Bi₃TeS₂ in P3̄m1, trigonal, neutral V_Bi center (next to 6 S), 48-atom supercell, referenced to the pure elements by rVV10 (remark: doubtful) => E_form 2.75 eV
PtHf₂Se₃Te₃ in Cm, monoclinic, free-standing 2D crystal, 2L by vdW-DF2 (remark: doubtful: the cells may differ in a second way, such as a distortion that only some of them made, so their differences needn't come from the stated change) => ionization potential 5.04 eV